r2SCAN+rVV10//rev-vdW-DF2 predicts that CCHCHCHC(C)CHC(ads) → CCHC(C)CHCHCC(ads) + H(ads) on Ru(0001) at a CO precoverage of 3.9 nm⁻² (1.02 nm² surface supercell) (remark: the same calculation in rev-vdW-DF2 missed its lab check on clean surfaces' barriers; the barrier may be too high, as the path starts above the reactants' lowest state) has an activation barrier relative to the adsorbed reactant of 1.61 eV, an E_TS − E(separately adsorbed products) of 1.10 eV and a transition-state energy relative to that on the clean surface, both referenced to the gas phase of 0.27 eV.
r2SCAN+rVV10//rev-vdW-DF2 gives the bond scission of adsorbed HCO that gives CH* and O* on molybdenum (111) (remark: the same calculation in rev-vdW-DF2 missed its lab check) an activation barrier relative to the adsorbed reactant of 0.48 eV.